amorphous Sb34Ge30Te36 by r2SCAN+rVV10 (remark: a learned potential made the glass) -> mass density (ρ) 5.774 g cm⁻³, modulus of elasticity 31.0 GPa, CN_avg 3.05, mean nearest-neighbour bond distance 2.764 angstrom, formation energy per atom 0.0844 eV per atom
amorphous indium tin magnesium oxide (Sn/(In+Sn+Mg) = 0.29, Mg/(In+Sn+Mg) = 0.21) by r2SCAN with HSE06's shift (remark: a learned potential made the glass) -> refractive index (633 nm) 2.050
amorphous Ge33Se37Te30 by r2SCAN+rVV10 (remark: a learned potential made the glass) -> mass density (ρ) 4.828 g cm⁻³, modulus of elasticity 19.8 GPa, CN_avg 2.67, mean nearest-neighbour bond distance 2.505 angstrom, formation energy per atom -0.0859 eV per atom
amorphous zirconium aluminum germanium oxide (Al/(Zr+Al+Ge) = 0.27, Ge/(Zr+Al+Ge) = 0.08) by r2SCAN+rVV10 (remark: a learned potential made the glass) -> mass density (ρ) 4.937 g cm⁻³, modulus of elasticity 137 GPa, average cation coordination number 5.86, mean nearest-neighbour bond distance 2.046 angstrom, formation energy per atom -3.38 eV per atom
a-Ge–Te (22 at.% Ge and 78 at.% Te) by r2SCAN+D3 (remark: a learned potential made the glass) -> formation energy per atom 0.0662 eV per atom
Co–Ta–B–P metallic glass (56 at.% Co, 9 at.% Ta, 24 at.% B and 11 at.% P) by r2SCAN (remark: a learned potential made the glass) -> mass density (ρ) 9.132 g cm⁻³, mean nearest-neighbour bond distance 2.411 angstrom, formation energy per atom -0.172 eV per atom
a-Ga–Ge–Se (23 at.% Ga, 42 at.% Ge and 35 at.% Se) by r2SCAN+rVV10 (remark: a learned potential made the glass) -> mass density (ρ) 5.014 g cm⁻³, modulus of elasticity 58.9 GPa, CN_avg 3.54, mean nearest-neighbour bond distance 2.473 angstrom, formation energy per atom -0.207 eV per atom
Mo–Ta–Co metallic glass (57 at.% Mo, 25 at.% Ta and 18 at.% Co) by r2SCAN (remark: a learned potential made the glass) -> mass density (ρ) 11.73 g cm⁻³, CN_avg 12.8, mean nearest-neighbour bond distance 2.851 angstrom, formation energy per atom 0.216 eV per atom
amorphous Ge37As20S24Se19 by r2SCAN with HSE06's shift (remark: a learned potential made the glass; this method failed a lab check: Tauc gap, between like materials) -> computed optical band gap (Tauc) 1.20 eV
amorphous Zn64Zr25Ga11 oxide by r2SCAN with HSE06's shift (remark: a learned potential made the glass) -> refractive index (633 nm) 2.039
amorphous silicon phosphorus aluminum oxide (P/(Si+P+Al) = 0.23, Al/(Si+P+Al) = 0.1) by r2SCAN with HSE06's shift (remark: a learned potential made the glass) -> computed optical band gap (Tauc) 7.73 eV, refractive index (633 nm) 1.483
amorphous Al58Mg42 oxide by r2SCAN with HSE06's shift (remark: a learned potential made the glass) -> computed optical band gap (Tauc) 4.93 eV, refractive index (633 nm) 1.675
amorphous zirconium lanthanum yttrium barium oxide (La/(Zr+La+Y+Ba) = 0.3, Y/(Zr+La+Y+Ba) = 0.15, Ba/(Zr+La+Y+Ba) = 0.08) by r2SCAN (remark: a learned potential made the glass) -> dielectric constant κ (static) 22.4
amorphous hafnium tantalum yttrium oxide (Ta/(Hf+Ta+Y) = 0.33, Y/(Hf+Ta+Y) = 0.23) by r2SCAN+rVV10 (remark: a learned potential made the glass) -> mass density (ρ) 8.334 g cm⁻³, modulus of elasticity 121 GPa, average cation coordination number 6.51, mean nearest-neighbour bond distance 2.130 angstrom, formation energy per atom -3.54 eV per atom
amorphous hafnium zirconium titanium oxide (Hf0.59Zr0.35Ti0.06O2) by r2SCAN with HSE06's shift (remark: a learned potential made the glass) -> computed optical band gap (Tauc) 4.63 eV, refractive index (633 nm) 2.127
amorphous aluminum zirconium oxide (Zr/(Al+Zr) = 0.41) by r2SCAN with HSE06's shift (remark: a learned potential made the glass) -> computed optical band gap (Tauc) 5.47 eV, refractive index (633 nm) 1.926